Calculated properties

| crystal | case | theory | remark | result |
|---|---|---|---|---|
| bare (111) surface of cubic bixbyite In₂O₃ | etch step *OH + *OH → *O + H2O(g) (H2O forming from OH and a neighbouring OH; once the site has reacted with 2 HCl), lateral cell size: 1.78 nm² | HSE06-D3(BJ)//r2SCAN+rVV10 | not checked against measurements; the initial surface may have a lower form; the product is barely a minimum | reverse barrier (from the adsorbed products) 0.02 eV |
| reaction Hf(CH3OH)(MeCp)2N* → Hf(MeCp)2N* + CH3OH* on Hf/N-terminated HfN(100) | - | harmonic transition-state theory on optB88-vdW//rev-vdW-DF2 | the same calculation in rev-vdW-DF2 missed its lab check on barriers | log10 of the forward rate constant in s⁻¹ (200 °C) 11.7; log10 of the forward rate constant in s⁻¹ (300 °C) 11.8; log10 of the forward rate constant in s⁻¹ (400 °C) 11.8 |
| clean GaAs(110) surface | etch step CH3F(g) → CH3 (on 1 As) + F (on 1 Ga) (CH3F breaking its C-F bond), lateral cell size: 1.35 nm² | HSE06-D3(BJ)//r2SCAN+rVV10 | not checked against measurements | activation barrier (from the adsorbed state) 0.81 eV; transition-state energy (relative to the separated reactants) 0.42 eV; reverse barrier 1.90 eV; overall barrier (largest rise from any state to a later one) 0.81 eV |
| reaction Ni(iPr-amd)2(g) + 4 AlH3(N(CH3)3)(g) → NiAl3(s) + AlH2(iPr-amd)(g) + 4 N(CH3)3(g) + 2 CH3CHCH2(g) + CH3CN(g) + 9/2 H2(g) + NH3(g) | iPr-amd: N,N'-diisopropylacetamidinate | RPBE//rev-vdW-DF2 | this method missed its lab check, putting depositions too far uphill | electronic reaction energy -3.44 eV; reaction free energy with each gas at 1 bar (200 °C) -9.69 eV; reaction free energy with each gas at 1 bar (300 °C) -10.89 eV; reaction free energy with each gas at 1 bar (400 °C) -12.10 eV |